DFT results

According to DFT (r2SCAN), MgCu4Al8 in I4/mmm has a magnitude of the Cu quadrupole coupling constant of 10.7 MHz and a highest NQR transition frequency for Cu of 5.40 MHz.